Q: What does r2SCAN+rVV10 give for C18H18SiSn (P-1, no. 2)?
A: The electron band mass is 3.00 m₀.

Q: What does r2SCAN give for Cu(BF4)F (P4/n)?
A: The electron band mass is 11.00 m₀.

Task: estimate the r2SCAN+U result for CoGa2O4 (P4122, no. 91).
Answer: electron band mass 0.29 m₀

Task: estimate the r2SCAN+U result for CaMn2(P2O7)2 (P1, no. 1).
Answer: electron band mass 2.00 m₀

Q: What does r2SCAN+U give for Ba4CaMo3O12 (Immm)?
A: The electron band mass is 1.10 m₀.

Q: What does r2SCAN+rVV10 give for Cs2NaBAs2 (C2/m, no. 12)?
A: The electron band mass is 0.59 m₀.

Task: estimate the r2SCAN+rVV10 result for BaLaAuTe3 (Pnma).
Answer: electron band mass 0.78 m₀

Task: estimate the r2SCAN result for CaMg3SiN4 (I41/a, no. 88).
Answer: electron band mass 0.37 m₀

Q: What does r2SCAN give for TlNO2 (P3121)?
A: The electron band mass is 1.20 m₀.

Q: What does r2SCAN give for Tl3NbO4 (Imm2, no. 44)?
A: The electron band mass is 0.76 m₀.

Q: What does r2SCAN give for Y3BiO3 (C2/m, no. 12)?
A: The electron band mass is 2.00 m₀.

Q: What does r2SCAN give for half-Heusler LiAlSi?
A: The electron band mass is 0.27 m₀.